Calculated properties

Q: What does GGA-PBE give for tetragonal Ag12In2GaSn (I4/mmm) (remark: doubtful: it includes the strain energy of another functional's geometry)?
A: The enthalpy of mixing ΔH_mix from the P4/mmm end members Ag6InSn and Ag6InGa is 4.357 meV per atom.